DFT results

rhombohedral Ti5Si (R32); SevenNet-0 (machine-learned potential); formation energy from the elements -0.3 eV atom⁻¹
tetragonal YSc2In3 (P4/mmm); r²SCAN+SOC; formation energy from the elements -0.6 eV atom⁻¹
Hg4Be3Se2Te5 (R3m); DFT-r2SCAN; formation energy from the elements -0.3 eV atom⁻¹
tetragonal ZnLaSn (P4/nmm); MACE-MPA-0 (machine-learned potential); formation energy from the elements -0.6 eV atom⁻¹